crystal	symmetry	functional	⟨dNN⟩ (Na site, 4-fold coordination) [Å]
CsNaCdO2	#12	r²SCAN	2.268
NaTl2TaO4	#8	HSE	2.332
Na2CdSiSeTe3	#8	r²SCAN	3.106
KNaZn3O4	Cm	r²SCAN	2.245